Simulation summary

monoclinic ZnMg7O8 (space group P2/m), P = 3 GPa by PBE → maximum first-shell bond length around magnesium 2.122 Å, ΔV/V_0 -1.859 %
monoclinic ZnCdMg2O4 (space group C2/m), biaxial ε_∥ = -2%, (100) plane by PBEsol → maximum first-shell bond length around magnesium 2.215 Å, (100) out-of-plane strain 1.614 %
orthorhombic WMg (space group Cmmm) by PBEsol → maximum first-shell bond length around magnesium 3.344 Å
monoclinic LuYMg8Rb2Sb8 (space group C2/m), biaxial ε_∥ = +1%, (001) plane by PBEsol → maximum first-shell bond length around magnesium 3.340 Å, (001) out-of-plane strain -0.718 %